Computed values

According to RPBE, a single In adatom at an A step (with a square microfacet) of Hf(0001) (remark: the same calculation in r2SCAN+rVV10 missed its lab check on barriers; the program warned about an electronic state; the slab's magnetism may be an artefact) has a barrier to adatom hopping along the ascending step edge, on the lower terrace side of 0.337 eV, a barrier for adatom descent by rolling over the step edge, from the upper-edge site of 0.701 eV and an Ehrlich–Schwoebel barrier for hopping (step-descent saddle energy minus terrace saddle energy) of 0.640 eV.
At the r2SCAN+rVV10 level, a single In adatom at a close-packed step of fcc Co(100) (remark: this method missed its lab check on barriers) shows a barrier to adatom hopping along the ascending step edge, on the lower terrace side of 0.170 eV.